Na4Br3Cl (Pm-3m) by GGA-PBEsol → ΔE_mix vs. Fm-3m NaCl and Fm-3m NaBr 8.267 meV/atom
Na4BrCl3 (Pm-3m) by r²SCAN (remark: doubtful: the differences between the cells may be largely numerical noise or rounding) → ΔE_mix vs. Fm-3m NaCl and Fm-3m NaBr 8.334 meV/atom